Computed values

MACE-MPA-0 (machine-learned potential) gives ReB3 (R-3m) a volume per atom of 8.9 Å³ per atom.

BEEF-vdW gives Fr2MoCuI6 (Fm-3m) (remark: not the ground state) a volume per atom of 40.7 Å³ per atom.

r²SCAN0 gives Mg2Zn2S3Te (P3m1) (at 4 GPa) a volume per atom of 21.9 Å³ per atom.

WC predicts that BaMg2SbBi (P3m1) has a volume per atom of 32.6 Å³ per atom.

HSEsol+SOC predicts that PbSnSSe (P2/m) (-0.8% (010) biaxial strain) has a volume per atom of 25.4 Å³ per atom.

LDA predicts that Zr4GeSi (I422) has a volume per atom of 18.7 Å³ per atom.

HSE12+SOC gives CdSnZn2Te4 (I-4) a volume per atom of 34.3 Å³ per atom.

r²SCAN predicts that Y2Ag2Se3S (Cm) has a volume per atom of 25.4 Å³ per atom.